Calculated properties

Ir (Fm3̄m), (111) equi-biaxial tensile straining with free Poisson relaxation perpendicular to the plane by r²SCAN (remark: past the first instability in r2SCAN) => stiffness of the softest long-wavelength acoustic wave (at 8% biaxial strain) 78.4 GPa, stiffness of the softest long-wavelength acoustic wave (at 12% biaxial strain) 17.2 GPa